Relaxed structures from a DFT study of interstitial Mn in GaAl7N8 (Cm)

They can include metastable forms and reference structures, such as a clean host or a free molecule. Learned potentials proposed many of the starting structures, and made any amorphous part.

A periodic cell (Al28Ga4MnN32, charge +2, atomic moments summing to 0.9 μB), relaxed in r2SCAN with forces of up to 0.19 eV/Å left:
65
Lattice="-5.0094 -6.2314 -5.3961 5.0094 -6.2314 5.3961 -5.0098 -6.2314 5.3975" pbc="T T T"
Al -4.967 -7.795 -2.651
Al -2.368 -3.296 -1.903
Al -7.515 -9.367 -1.752
N -4.372 -9.365 -1.824
Al -2.482 -9.315 -1.803
Al -2.508 -6.269 -1.807
N -4.406 -6.221 -1.786
Al -5.059 -12.41 0.028
N -6.972 -9.36 0.04
N -1.906 -9.354 -0.007
Ga -5.021 -9.346 0.009
Al -5.011 -6.24 0.013
N -1.96 -6.232 -0.011
N -1.957 -3.077 -0.016
Al 0 -3.111 0.003
Ga -0.003 -0.009 0
Al -7.535 -10.937 0.879
N -4.391 -10.93 0.918
Al -2.514 -10.894 0.905
N 0.589 -10.881 0.921
N -4.421 -7.763 0.934
Al -2.524 -7.796 0.891
N 0.6 -7.822 0.898
Al -2.511 -4.685 0.907
N 0.584 -4.644 0.919
N 0.579 -1.591 0.936
N -6.867 -11.013 2.642
Al -0.057 -7.796 2.625
N -6.897 -14.02 2.676
Al -5 -14.023 2.7
Al -4.971 -10.942 2.688
N -1.9 -10.903 2.705
Al -0.002 -10.911 2.703
Al -5.017 -7.789 2.708
N -1.927 -7.797 2.686
N -1.902 -4.674 2.707
Al -0.006 -4.668 2.701
N -1.847 -14.028 2.826
Al 2.603 -6.05 3.491
N -4.4 -15.573 3.59
N -4.362 -12.478 3.55
Al -2.478 -12.449 3.646
N -4.461 -9.358 3.593
Al -2.544 -9.345 3.572
N 0.661 -9.323 3.566
N 0.623 -6.26 3.602
N -4.422 -6.227 3.558
Al -2.516 -6.24 3.58
Mn 1.715 -7.793 4.496
Al -5.013 -15.581 5.385
Ga -5.023 -12.468 5.376
N -1.908 -12.453 5.439
Ga -0.073 -9.422 5.426
N -1.989 -9.337 5.369
N 2.998 -6.274 5.375
N -1.926 -6.245 5.376
Al -2.53 -14.019 6.3
Al -2.532 -10.886 6.274
N 0.62 -10.948 6.317
Al -2.526 -7.787 6.294
N 0.65 -7.764 6.28
Al 2.622 -7.793 6.514
N -1.857 -10.81 8.035
Al 0.037 -10.881 8.087
N -1.96 -14.017 8.152

A periodic cell (Al56Ga8MnN64, charge +3, atomic moments summing to 1.9 μB), relaxed in r2SCAN:
129
Lattice="-10.0192 -6.2314 0.0014 10.0192 -6.2314 -0.0014 -0.0004 -6.2314 10.7936" pbc="T T T"
N -6.932 -6.237 0.003
N 3.082 -6.222 0.004
N -1.814 -3.11 0.084
Al -2.518 -10.879 0.899
N 0.613 -10.881 0.923
Al 2.509 -10.904 0.903
Al -7.48 -7.783 0.906
N -4.415 -7.759 0.919
Al -2.517 -7.81 0.9
N 0.612 -7.81 0.925
Al 2.508 -7.79 0.904
N 5.605 -7.752 0.912
Al 7.443 -7.703 0.852
N -4.406 -4.707 0.916
Al -2.561 -4.75 0.866
Al 2.533 -4.675 0.908
N 5.604 -4.702 0.917
N 0.551 -4.579 0.968
N 0.564 -1.639 0.953
Mn -0.766 -3.104 1.776
N -1.893 -10.908 2.691
Al 0.005 -10.859 2.697
N 3.13 -10.896 2.688
Al 5.009 -10.901 2.695
N -6.934 -7.772 2.705
Al -5.003 -7.783 2.701
N -1.893 -7.789 2.692
Al 0.004 -7.842 2.699
N 3.129 -7.801 2.689
Al 5.008 -7.795 2.696
N 8.201 -7.849 2.653
N 3.084 -4.693 2.706
Al 5.016 -4.681 2.699
N -1.816 -4.622 2.666
Al 0.17 -13.813 2.8
Al 0.164 -4.891 2.82
N -4.362 -6.218 3.547
N 5.658 -6.247 3.544
N 0.559 -3.121 3.464
Al -2.479 -12.443 3.603
Al 2.563 -12.416 3.618
N 0.641 -9.351 3.562
Al -7.468 -9.348 3.588
N -4.426 -9.348 3.59
Al -2.518 -9.348 3.597
Al 2.534 -9.349 3.598
N 5.611 -9.349 3.592
Al -2.48 -6.253 3.605
Al 2.564 -6.282 3.62
N 0.658 -12.347 3.658
Al 7.463 -9.353 3.67
N 0.66 -6.359 3.664
Ga -0.01 -15.58 5.42
Ga -4.983 -12.465 5.405
N -1.882 -12.469 5.386
N 3.089 -12.464 5.401
Al 0.02 -12.44 5.433
N -6.924 -9.348 5.381
Al -5.001 -9.347 5.396
N -1.941 -9.348 5.388
Ga 0.014 -9.349 5.393
N 3.122 -9.348 5.392
Al 5.018 -9.347 5.407
N 8.078 -9.346 5.405
Al 0.02 -6.26 5.438
Ga -4.984 -6.23 5.405
N -1.882 -6.228 5.389
N 3.09 -6.232 5.402
Al -2.49 -14.012 6.312
N 0.63 -13.99 6.302
Al 2.531 -14.021 6.301
Al -7.488 -10.906 6.303
N -4.38 -10.867 6.318
Al -2.492 -10.901 6.298
N 0.641 -10.933 6.312
Al 2.536 -10.903 6.296
N 5.648 -10.871 6.312
Al 7.529 -10.913 6.31
N -4.381 -7.827 6.319
Al -2.493 -7.795 6.298
N 0.642 -7.766 6.314
Al 2.536 -7.794 6.297
N 5.648 -7.824 6.312
N 0.63 -4.707 6.302
Al -4.983 -14.015 8.088
N -1.883 -14.015 8.094
Al 0.014 -14.023 8.095
N 3.124 -14.03 8.096
Al -10.005 -10.901 8.096
N -6.894 -10.894 8.096
Al -4.994 -10.901 8.097
N -1.875 -10.906 8.105
Al 0.02 -10.928 8.056
N 3.143 -10.916 8.083
Al 5.035 -10.909 8.086
N 8.136 -10.908 8.091
Al -4.996 -7.792 8.097
N -1.876 -7.786 8.104
Al 0.02 -7.767 8.056
N 3.143 -7.778 8.084
N 0.666 -9.348 8.857
Al 2.575 -9.347 8.923
Al -2.481 -15.577 8.987
N 0.598 -15.578 8.99
Al 2.5 -15.578 8.983
Al -7.48 -12.459 8.981
N -4.409 -12.458 8.994
Al -2.513 -12.471 8.972
N 0.635 -12.453 8.962
Al 2.537 -12.465 8.981
N 5.609 -12.466 8.993
Al 7.505 -12.452 8.967
N -4.349 -9.346 8.974
Al -2.468 -9.346 8.966
N 5.638 -9.347 8.952
N 0.636 -6.239 8.958
Al 0.227 -9.336 10.57
Ga -0.025 -18.661 10.767
N -1.902 -15.576 10.792
Al 0.005 -15.577 10.784
N 3.048 -15.578 10.787
Ga 4.985 -15.58 10.78
Al -5.022 -12.472 10.78
N -1.961 -12.482 10.779
Ga -0.026 -12.489 10.773
Al 4.992 -12.449 10.778
N 8.057 -12.437 10.775
N 3.003 -9.347 10.773
Ga 5.003 -9.346 10.775

A periodic cell (Al56Ga8MnN64, charge +1), relaxed in r2SCAN:
129
Lattice="-10.0192 -6.2314 0.0014 10.0192 -6.2314 -0.0014 -0.0004 -6.2314 10.7936" pbc="T T T"
N -1.902 -9.347 0.006
Al 0.005 -9.347 -0.001
N -6.921 -6.24 0.007
N 3.099 -6.224 0.006
Al -2.506 -10.895 0.907
N 0.621 -10.875 0.925
Al 2.516 -10.907 0.907
Al -7.52 -7.789 0.908
N -4.403 -7.759 0.925
Al -2.506 -7.799 0.907
N 0.621 -7.819 0.925
Al 2.516 -7.788 0.907
N 5.629 -7.756 0.918
Al 7.501 -7.762 0.885
N -4.39 -4.705 0.919
Al -2.518 -4.701 0.886
Al 2.5 -4.675 0.907
N 5.616 -4.703 0.923
N 0.571 -4.615 0.939
N 0.57 -1.617 0.938
Mn -0.796 -3.116 1.8
N -1.892 -10.896 2.702
Al 0.007 -10.868 2.7
N 3.138 -10.901 2.695
N -6.927 -7.781 2.704
Al -5.012 -7.788 2.701
N -1.892 -7.799 2.702
Al 0.007 -7.827 2.7
N 3.138 -7.795 2.695
Al 5.03 -7.791 2.698
N 8.154 -7.761 2.715
Al -4.989 -4.671 2.699
N -1.866 -4.702 2.716
N 3.092 -4.683 2.703
Al 5.007 -4.674 2.7
Al 0.092 -13.849 2.8
Al 0.092 -4.847 2.8
N 0.578 -3.116 3.527
Al -2.489 -12.447 3.603
Al 2.549 -12.432 3.608
Al -7.508 -9.348 3.592
N -4.426 -9.347 3.597
Al -2.519 -9.347 3.597
N 0.646 -9.348 3.563
Al 2.541 -9.348 3.595
N 5.62 -9.347 3.596
Al 7.499 -9.347 3.624
Al 2.549 -6.263 3.608
N -4.381 -6.234 3.56
Al -2.489 -6.247 3.603
N 5.638 -6.229 3.559
N 0.651 -12.366 3.65
N 0.651 -6.329 3.65
Ga -4.997 -12.461 5.406
N -1.892 -12.457 5.399
N 3.075 -12.463 5.402
Al 0.012 -12.443 5.427
N -6.927 -9.347 5.389
Al -5.011 -9.347 5.398
N -1.947 -9.347 5.392
Ga 0.009 -9.347 5.392
N 3.125 -9.348 5.396
Al 5.029 -9.347 5.402
N 8.067 -9.347 5.403
Ga 10.008 -9.347 5.408
Al 0.012 -6.252 5.427
Ga -4.997 -6.232 5.405
N -1.892 -6.238 5.399
N 3.074 -6.232 5.402
Al -2.491 -14.013 6.307
N 0.619 -13.985 6.317
Al 2.515 -14.021 6.303
Al -7.505 -10.905 6.305
N -4.392 -10.867 6.322
Al -2.501 -10.901 6.301
N 0.635 -10.931 6.315
Al 2.528 -10.901 6.301
N 5.641 -10.873 6.318
Al 7.529 -10.913 6.305
N -4.392 -7.826 6.321
Al -2.501 -7.793 6.301
N 0.635 -7.763 6.316
Al 2.528 -7.794 6.301
N 5.641 -7.82 6.317
N 0.618 -4.709 6.317
Al -4.989 -14.017 8.095
N -1.893 -14.016 8.098
Al 0.006 -14.021 8.101
N 3.113 -14.026 8.097
Al -10.014 -10.905 8.103
N -6.907 -10.9 8.098
Al -5.007 -10.901 8.099
N -1.886 -10.908 8.093
Al 0.012 -10.923 8.067
N 3.135 -10.91 8.091
Al 5.03 -10.908 8.094
N 8.126 -10.91 8.097
Al -5.007 -7.793 8.098
N -1.886 -7.787 8.093
Al 0.011 -7.772 8.067
N 3.135 -7.785 8.091
N 0.653 -9.348 8.884
Al -2.483 -15.579 8.996
N 0.596 -15.579 8.995
Al 2.5 -15.579 8.99
Al -7.488 -12.464 8.992
N -4.413 -12.458 8.994
Al -2.511 -12.463 8.984
N 0.632 -12.459 8.957
Al 2.531 -12.462 8.99
N 5.607 -12.467 8.992
Al 7.508 -12.463 8.982
N -4.374 -9.347 8.956
Al -2.485 -9.347 8.98
Al 2.552 -9.348 8.954
N 5.637 -9.347 8.958
N 0.632 -6.236 8.957
Al 0.102 -9.348 10.597
N 3.057 -15.579 10.791
Al -5.008 -12.467 10.791
N -1.96 -12.475 10.785
Ga -0.016 -12.475 10.785
Al 5.011 -12.458 10.79
N 8.059 -12.451 10.784
Ga 10.003 -12.451 10.784
Ga -5.011 -9.347 10.786
N -1.868 -9.347 10.763
N 3.028 -9.348 10.784
Ga 5.002 -9.347 10.789

A periodic cell (Al56Ga8MnN64, charge -1, atomic moments summing to 3.3 μB), relaxed in r2SCAN:
129
Lattice="-10.0192 -6.2314 0.0014 10.0192 -6.2314 -0.0014 -0.0004 -6.2314 10.7936" pbc="T T T"
N -1.894 -9.345 0.006
N 3.054 -9.347 -0.001
Ga 5.008 -9.346 0.001
N -6.913 -6.228 0.004
Al -5.014 -6.232 0.004
N -1.959 -6.231 0.006
Al 5.021 -6.23 0.001
N 8.06 -6.229 0.002
N -1.892 -3.117 0
Al 0.018 -3.106 0.007
N 3.067 -3.118 0.01
Ga 5.012 -3.123 0
Al -2.489 -10.902 0.909
N 0.616 -10.888 0.896
Al 2.503 -10.909 0.904
Al -7.505 -7.784 0.907
N -4.409 -7.756 0.918
Al -2.526 -7.792 0.889
N 0.616 -7.79 0.857
Al 2.511 -7.781 0.902
N 5.648 -7.759 0.908
Al 7.536 -7.793 0.899
N -4.384 -4.707 0.917
Al -2.494 -4.668 0.905
Al 2.514 -4.678 0.903
N 5.637 -4.708 0.921
N 0.621 -4.633 0.924
N 0.623 -1.587 0.928
Al -0.063 -7.772 2.582
N -1.877 -10.897 2.696
Al 0.027 -10.893 2.683
N 3.159 -10.934 2.683
Al -10.001 -7.784 2.697
N -6.906 -7.78 2.7
Al -5.011 -7.787 2.7
N -1.938 -7.79 2.674
N 3.184 -7.764 2.666
Al 5.06 -7.776 2.687
N 8.137 -7.795 2.697
Al -4.975 -4.684 2.697
N -1.885 -4.671 2.7
Al 0.018 -4.658 2.697
N 3.122 -4.672 2.69
Al 5.017 -4.675 2.691
N 0.746 -9.324 3.269
N 5.677 -6.221 3.544
Al -2.458 -12.456 3.594
N 0.601 -12.46 3.595
Al 2.507 -12.459 3.594
Al -2.525 -9.357 3.584
Al 2.625 -9.354 3.551
Al -7.476 -9.345 3.602
N -4.438 -9.348 3.574
N 5.622 -9.346 3.59
Al 7.522 -9.348 3.588
N -4.374 -6.237 3.563
Al -2.486 -6.232 3.6
N 0.613 -6.213 3.582
Al 2.54 -6.232 3.581
N 0.641 -3.105 3.553
Mn 0.852 -8.152 4.739
Ga -0.006 -15.542 5.382
Ga -4.973 -12.47 5.374
N -1.91 -12.48 5.406
Al 0.005 -12.497 5.396
N 3.064 -12.465 5.388
Ga 5.007 -12.459 5.397
Al -4.967 -9.358 5.402
N -2.24 -9.433 5.407
N 3.174 -9.371 5.417
Al 5.054 -9.359 5.403
N -6.894 -9.344 5.4
N 8.057 -9.347 5.39
N -1.941 -6.213 5.414
N 3.14 -6.192 5.36
Al -0.057 -6.101 5.44
Ga -0.352 -9.522 5.935
Al -2.492 -14.029 6.311
N 0.624 -14.001 6.317
Al 2.519 -14.025 6.299
Al -2.602 -10.978 6.345
Al -7.505 -10.905 6.296
Al 2.509 -10.905 6.303
N 5.635 -10.878 6.333
Al 7.51 -10.897 6.319
N -4.423 -7.809 6.332
Al -2.529 -7.798 6.311
N 5.639 -7.827 6.33
N 0.614 -4.608 6.317
N 0.657 -11.12 6.397
N -4.459 -10.908 6.359
Al 2.677 -7.732 6.351
N 0.869 -7.348 6.484
Al -4.963 -14.031 8.125
N -1.891 -14.021 8.104
Al 0.015 -14.012 8.094
N 3.104 -14.024 8.102
Al 5.003 -14.019 8.105
Al -9.999 -10.915 8.102
N -6.931 -10.912 8.109
Al -5.038 -10.917 8.124
N -1.927 -10.932 8.121
Al -0.007 -10.898 8.125
N 3.127 -10.9 8.103
Al 5.017 -10.905 8.104
N 8.134 -10.91 8.101
N -1.925 -7.772 8.11
Al 0.007 -7.819 8.054
N 3.184 -7.802 8.152
Al -2.466 -15.587 8.999
N 0.592 -15.576 8.99
Al 2.49 -15.579 8.991
Al -7.523 -12.48 8.995
N -4.411 -12.465 9.012
Al -2.516 -12.474 9.007
N 0.625 -12.462 8.968
Al 2.517 -12.456 8.991
N 5.6 -12.462 9
Al 7.506 -12.458 8.995
N -4.396 -9.352 8.959
Al 2.517 -9.351 9.002
N 5.663 -9.361 8.967
Al -2.494 -9.347 8.991
N 0.629 -9.349 9.032
N 0.608 -6.239 8.984
Al 0.016 -15.581 10.784
N 3.116 -12.46 10.79
Ga -0.006 -12.44 10.774
Ga -0.006 -6.237 10.788

A periodic cell (Al56Ga8MnN64, atomic moments summing to 2.7 μB), relaxed in r2SCAN with forces of up to 0.18 eV/Å left:
129
Lattice="-10.0192 -6.2314 0.0014 10.0192 -6.2314 -0.0014 -0.0004 -6.2314 10.7936" pbc="T T T"
N -1.899 -9.345 0.003
Ga 5.008 -9.343 0.003
N -6.909 -6.235 0.003
Al -5.013 -6.231 0.002
Al 5.021 -6.229 -0.001
N -1.894 -3.115 0.001
Al 0.01 -3.109 0.003
N 0.615 -7.782 0.832
Al -2.493 -10.899 0.909
N 0.618 -10.896 0.87
Al 2.508 -10.912 0.895
Al -7.507 -7.785 0.908
N -4.417 -7.759 0.918
Al -2.537 -7.793 0.882
Al 2.511 -7.778 0.897
N 5.651 -7.754 0.906
Al 7.533 -7.791 0.898
N -4.382 -4.707 0.913
Al -2.496 -4.668 0.901
Al 2.511 -4.675 0.902
N 5.634 -4.704 0.922
N 0.615 -4.634 0.918
N 0.617 -1.591 0.926
Al -0.083 -7.77 2.539
Al 0.035 -10.898 2.649
N 3.169 -10.952 2.672
Al -4.996 -10.898 2.698
N -1.872 -10.888 2.705
Al -10.007 -7.785 2.701
N -6.91 -7.785 2.703
Al -5.012 -7.791 2.704
N -1.948 -7.789 2.67
Al 5.067 -7.768 2.683
N 8.13 -7.789 2.699
N 3.196 -7.749 2.659
Al -4.971 -4.693 2.69
N -1.893 -4.67 2.7
Al 0.01 -4.66 2.695
N 3.128 -4.663 2.689
N 0.79 -9.324 3.183
Al 2.667 -9.363 3.509
Al -2.465 -12.451 3.596
N 0.593 -12.45 3.597
Al 2.504 -12.462 3.591
Al -7.489 -9.345 3.597
N -4.421 -9.345 3.6
Al -2.521 -9.346 3.597
N 5.611 -9.348 3.59
Al 7.515 -9.345 3.59
N -4.38 -6.24 3.567
Al -2.495 -6.231 3.596
N 0.608 -6.216 3.575
Al 2.546 -6.218 3.572
N 5.667 -6.216 3.557
N 0.63 -3.109 3.557
Mn 0.93 -8.103 4.603
Ga -0.007 -15.563 5.389
N -1.911 -12.467 5.408
Al -0.002 -12.501 5.402
N 3.041 -12.46 5.394
Ga 4.993 -12.456 5.398
Al -5.004 -9.351 5.406
N 3.145 -9.371 5.403
Al 5.036 -9.358 5.402
N -6.913 -9.345 5.398
N 8.054 -9.348 5.394
N -1.951 -6.219 5.411
N 3.086 -6.215 5.384
Ga 5.017 -6.237 5.383
Al -0.077 -6.144 5.442
N -2.136 -9.404 5.453
Ga -0.253 -9.569 5.584
Al -2.503 -14.025 6.308
N 0.615 -14.002 6.319
Al 2.508 -14.025 6.303
Al -7.513 -10.9 6.301
N -4.451 -10.895 6.344
Al 2.498 -10.899 6.303
N 5.623 -10.876 6.329
Al 7.499 -10.898 6.318
N -4.426 -7.812 6.329
Al -2.544 -7.778 6.322
N 5.625 -7.825 6.324
N 0.608 -4.658 6.319
Al -2.593 -10.966 6.351
N 0.599 -11.043 6.402
Al 2.615 -7.767 6.357
N 0.709 -7.568 6.449
Al -4.98 -14.027 8.118
N -1.901 -14.018 8.101
Al 0.003 -14.022 8.096
N 3.101 -14.024 8.101
Al 4.997 -14.021 8.105
Al -10.009 -10.905 8.103
N -6.928 -10.905 8.105
Al -5.036 -10.911 8.116
N -1.91 -10.916 8.113
N 3.109 -10.901 8.098
Al 5.006 -10.904 8.101
N 8.128 -10.912 8.098
N -1.899 -7.788 8.101
Al 0.009 -7.763 8.13
N 3.153 -7.797 8.139
Al -0.01 -10.932 8.152
Al -2.478 -15.587 8.998
N 0.589 -15.578 8.983
Al 2.488 -15.578 8.991
Al -7.504 -12.466 9.005
N -4.415 -12.462 9.003
Al -2.521 -12.468 8.999
N 0.628 -12.474 8.962
Al 2.521 -12.46 8.995
N 5.602 -12.463 8.991
Al 7.504 -12.462 8.991
Al 2.5 -9.352 8.993
N 5.649 -9.357 8.962
N -4.395 -9.35 8.957
Al -2.499 -9.347 8.999
N 0.592 -9.348 8.997
N 0.625 -6.219 8.98
Al 0.012 -15.58 10.775
N 3.054 -15.577 10.791
N -1.965 -12.461 10.791
N 3.116 -12.455 10.79
N 8.062 -12.46 10.79
Ga -0.013 -12.438 10.766
Ga 5 -9.354 10.79
N 3.05 -9.348 10.791
Ga -0.006 -6.239 10.786

A periodic cell (Al56Ga8MnN64, charge +2, atomic moments summing to 0.9 μB), relaxed in r2SCAN:
129
Lattice="-10.0192 -6.2314 0.0014 10.0192 -6.2314 -0.0014 -0.0004 -6.2314 10.7936" pbc="T T T"
N -1.9 -9.347 0.002
N -6.931 -6.241 0.008
N 3.088 -6.223 0.007
N -1.852 -3.115 0.032
Al -2.514 -10.886 0.906
N 0.613 -10.88 0.928
Al 2.508 -10.906 0.905
Al -7.504 -7.791 0.911
N -4.41 -7.76 0.926
Al -2.514 -7.808 0.906
N 0.613 -7.814 0.928
Al 2.508 -7.789 0.905
N 5.615 -7.754 0.919
Al 7.474 -7.73 0.868
N -4.404 -4.709 0.92
Al -2.545 -4.732 0.869
Al 2.515 -4.673 0.91
N 5.61 -4.703 0.925
N 0.566 -4.602 0.949
N 0.565 -1.629 0.948
Mn -0.776 -3.116 1.799
N -1.896 -10.904 2.698
Al 0.002 -10.866 2.702
N 3.128 -10.898 2.693
N -6.93 -7.776 2.708
Al -5.008 -7.785 2.705
N -1.896 -7.791 2.698
Al 0.002 -7.829 2.703
N 3.128 -7.798 2.694
Al 5.015 -7.79 2.701
N 8.168 -7.817 2.685
Al -5.004 -4.673 2.702
N 3.089 -4.688 2.707
Al 5.011 -4.678 2.703
N -1.851 -4.646 2.687
Al 0.135 -13.841 2.806
Al 0.135 -4.854 2.807
N 0.577 -3.116 3.511
Al -2.482 -12.452 3.603
Al 2.553 -12.426 3.617
Al -7.487 -9.348 3.596
N -4.424 -9.347 3.595
Al -2.517 -9.347 3.598
N 0.639 -9.348 3.564
Al 2.534 -9.348 3.601
N 5.607 -9.347 3.598
Al 2.553 -6.27 3.618
N -4.37 -6.225 3.555
Al -2.482 -6.242 3.603
N 5.649 -6.238 3.554
N 0.65 -12.36 3.655
Al 7.471 -9.347 3.668
N 0.65 -6.335 3.655
Ga -0.011 -15.579 5.416
Ga -4.993 -12.463 5.406
N -1.892 -12.465 5.396
N 3.078 -12.464 5.407
Al 0.011 -12.443 5.431
N -6.924 -9.347 5.39
Al -5.007 -9.347 5.397
N -1.95 -9.347 5.393
Ga 0.004 -9.347 5.395
N 3.117 -9.348 5.4
Al 5.017 -9.347 5.409
N 8.071 -9.347 5.418
Al 0.011 -6.252 5.431
Ga -4.993 -6.23 5.406
N -1.892 -6.229 5.396
N 3.078 -6.23 5.408
Al -2.496 -14.012 6.317
N 0.621 -13.987 6.312
Al 2.519 -14.023 6.307
Al -7.5 -10.902 6.309
N -4.388 -10.867 6.321
Al -2.498 -10.902 6.303
N 0.633 -10.932 6.316
Al 2.526 -10.902 6.303
N 5.638 -10.872 6.319
Al 7.523 -10.914 6.316
N -4.389 -7.827 6.321
Al -2.499 -7.792 6.302
N 0.633 -7.763 6.316
Al 2.526 -7.793 6.303
N 5.638 -7.822 6.319
N 0.621 -4.707 6.312
Al -4.989 -14.017 8.097
N -1.888 -14.017 8.102
Al 0.01 -14.021 8.1
N 3.121 -14.029 8.1
Al -10.009 -10.905 8.101
N -6.899 -10.897 8.102
Al -4.999 -10.902 8.1
N -1.886 -10.909 8.103
Al 0.01 -10.924 8.064
N 3.136 -10.915 8.091
Al 5.03 -10.909 8.096
N 8.131 -10.909 8.101
Al -4.999 -7.792 8.1
N -1.886 -7.786 8.102
Al 0.009 -7.771 8.065
N 3.136 -7.781 8.091
N 0.654 -9.348 8.875
Al 2.557 -9.348 8.943
Al -2.487 -15.578 8.994
N 0.591 -15.579 8.995
Al 2.495 -15.579 8.987
Al -7.49 -12.461 8.989
N -4.416 -12.459 9.001
Al -2.517 -12.469 8.98
N 0.629 -12.456 8.962
Al 2.529 -12.466 8.988
N 5.603 -12.467 9
Al 7.503 -12.458 8.979
N -4.363 -9.347 8.968
Al -2.476 -9.347 8.984
N 5.633 -9.347 8.96
N 0.629 -6.239 8.962
Al 0.154 -9.347 10.588
Al 0.006 -15.578 10.793
N 3.051 -15.579 10.789
Ga 4.995 -15.578 10.786
Al -5.021 -12.472 10.792
N -1.962 -12.484 10.783
Ga -0.021 -12.479 10.782
Al 4.998 -12.453 10.791
N 8.057 -12.441 10.782
Ga 9.998 -12.446 10.781
N 3.021 -9.348 10.779
Ga 5.002 -9.347 10.788

A periodic cell (Al56Ga8MnN64, charge +4, atomic moments summing to 2.8 μB), relaxed in r2SCAN:
129
Lattice="-10.0192 -6.2314 0.0014 10.0192 -6.2314 -0.0014 -0.0004 -6.2314 10.7936" pbc="T T T"
N -1.955 -9.358 0.013
N 3.042 -9.342 0
N 8.04 -6.253 0.008
N -1.934 -6.213 0.009
N 2.996 -3.116 0.097
Al -7.367 -7.59 0.844
Al 3.4 -4.806 0.818
Al -2.531 -10.917 0.905
N 0.592 -10.896 0.929
Al 2.494 -10.862 0.912
Al -2.483 -7.771 0.919
N 0.601 -7.818 0.929
Al 2.497 -7.806 0.907
N 5.637 -7.807 0.949
Al 7.5 -7.82 0.922
N -4.408 -7.717 0.934
N -4.398 -4.698 0.937
Al -2.524 -4.668 0.912
N 5.427 -4.736 0.907
N 0.492 -4.551 0.983
N 0.704 -1.716 0.96
Mn 1.658 -3.327 1.686
Al -0.05 -13.978 2.743
N -1.962 -10.91 2.693
Al -0.035 -10.901 2.707
N 3.093 -10.915 2.696
Al 4.995 -10.902 2.708
N -6.947 -7.833 2.676
Al -4.989 -7.778 2.716
N -1.921 -7.791 2.71
Al -0.019 -7.812 2.711
N 3.09 -7.772 2.696
Al 4.986 -7.803 2.711
N 8.117 -7.809 2.705
N -1.97 -4.676 2.724
N 3.059 -4.598 2.661
Al -4.919 -10.898 2.799
Al -0.142 -4.769 2.786
N 0.725 -3.154 3.446
Al -2.503 -12.476 3.617
N 0.576 -12.463 3.596
Al 2.473 -12.434 3.612
N 0.604 -9.36 3.557
N -4.439 -9.329 3.626
Al -2.506 -9.339 3.614
Al 2.504 -9.349 3.605
N 5.575 -9.346 3.606
Al 7.458 -9.348 3.608
N 0.571 -6.252 3.607
Al 2.455 -6.255 3.599
N -4.425 -6.234 3.569
Al -2.536 -6.25 3.624
N 5.614 -6.246 3.569
Al -7.344 -9.303 3.807
N -1.901 -12.473 5.397
Al -0.003 -12.46 5.409
N 3.047 -12.472 5.395
Ga 5.002 -12.46 5.413
N -1.961 -9.356 5.401
Ga -0.005 -9.358 5.403
Al 4.996 -9.351 5.404
N 8.084 -9.351 5.378
N 3.096 -9.349 5.401
Al -0.009 -6.254 5.416
N -1.906 -6.235 5.4
N 3.05 -6.224 5.38
Ga 5.005 -6.245 5.42
Ga -0.012 -15.591 5.458
N -6.857 -9.346 5.516
Al -4.946 -9.347 5.465
Al -2.5 -14.018 6.307
N 0.626 -13.999 6.306
Al 2.517 -14.002 6.345
Al -7.499 -10.925 6.337
N -4.381 -10.893 6.331
Al -2.491 -10.921 6.31
N 0.619 -10.947 6.32
Al 2.509 -10.9 6.309
N 5.626 -10.867 6.317
Al 7.515 -10.917 6.3
N -4.377 -7.809 6.327
Al -2.49 -7.788 6.308
N 0.621 -7.765 6.317
Al 2.509 -7.8 6.303
N 5.627 -7.833 6.319
N 0.628 -4.716 6.309
Al -5.003 -14.014 8.088
N -1.885 -14.019 8.098
Al 0.008 -14.024 8.103
N 3.117 -14.026 8.107
Al -10.012 -10.906 8.1
N -6.905 -10.904 8.105
Al -5.005 -10.912 8.1
N -1.893 -10.912 8.101
Al -0.005 -10.919 8.081
N 3.122 -10.902 8.12
Al 5.021 -10.915 8.086
N 8.135 -10.912 8.091
Al -5.006 -7.804 8.082
N -1.884 -7.803 8.097
Al 0 -7.798 8.074
N 3.112 -7.803 8.12
N 5.637 -9.35 8.944
Al -2.467 -15.581 8.972
N 0.587 -15.584 9.001
Al 2.498 -15.58 8.993
Al -7.494 -12.45 8.966
N -4.399 -12.469 8.992
Al -2.498 -12.462 8.982
N 0.641 -12.456 8.967
Al 2.532 -12.475 8.978
N 5.647 -12.478 8.951
Al 7.536 -12.478 8.953
N -4.404 -9.352 8.958
Al -2.523 -9.354 8.964
N 0.591 -9.356 8.976
Al 2.474 -9.361 8.976
N 0.624 -6.252 8.968
Ga -4.88 -15.482 10.749
N 3.202 -12.575 10.737
Al 5.117 -12.633 10.698
N -6.873 -12.363 10.749
Al -0.127 -9.339 10.667
Al -0.017 -15.583 10.79
Ga 0.014 -12.488 10.775
Al -4.965 -12.407 10.77
Ga 9.99 -12.427 10.76
Ga -5.029 -9.372 10.789
N -1.954 -9.345 10.781
